Simulation summary

Task: estimate the r2SCAN ΔSCF result for an O atom (neighbours Zn at 1.95 Å (which has 4 O), Ga at 1.96 Å (4 O), In at 2.11 Å (5 O), In at 2.26 Å (6 O); 2.46 Å from the defect) at interstitial H (charge -1; as H on metal; nearest metals Ga at 1.6 Å, Ga at 1.8 Å, Ga at 2.6 Å, Zn at 2.7 Å and Zn at 3.4 Å) in reduced-density amorphous InGaZnO4 (ρ = 5.24 g cm⁻³) (remark: not checked against measurements; a learned potential made the glass; usually not the lowest form at this charge; without the cell's charged background, about 0.2 eV higher per unit of positive charge).
Answer: core-level O 1s binding-energy shift (relative to its element's mean in the defect-free film) -0.37 eV